Calculated properties

- MnCo₂ (P3̄m1), (0001)-oriented surface, 5.9 Å film: DFT-PBE (remark: doubtful) mean density of states in a window of roughly ±0.2 eV centred on EF 1.633 states/eV per atom